Simulation summary

Compound, Space group, Case, Theory, Result
ScAuAgGa, F-43m, "(110) slab, 4.6 Å thin film", r2SCAN meta-GGA, electron work function 4.06 eV
TaTi3Ru4, Im-3m, -, r2SCAN meta-GGA, "mixing energy relative to TiRu and TaRu in the Pm-3m structure -31.91 meV per atom; near-Fermi-level density of states (DOS, window half-width ≈ 0.4 eV) 0.587 states/eV per atom"